Simulation summary

Mg4Pd2SnGe [P-6m2]; PET-MAD-S 1.6 (machine-learned potential); B_0 74 GPa
Ti2NiAg [Fm-3m]; OFR2; volume per atom 15 A^3/atom
CsCuC2 [P4/mmm]; DFT-HSE06; volume per atom 29 A^3/atom
ZnSiAs2 [R3m]; DFT (LDA); volume per atom 21 A^3/atom
NaSr2InBr6 [R3]; DFT-r2SCAN; average high-frequency dielectric constant 3.082; static refractive index n(0) averaged over directions 1.756; Δn (n_e − n_o) -0.024
Mn3Co5RuBi3 [Imm2]; DFT-HSE06; volume per atom 16 A^3/atom
Pd5In [P-62m], constrained to the Ag5In lattice; DFT-PBEsol; intrinsic resistivity at 300 K 19 μΩ cm
delafossite AgAlO2 [R-3m], -1.5% equibiaxial strain in (10-10); DFT-r2SCAN; perpendicular strain ε_⊥ along the (10-10) normal 0.770 %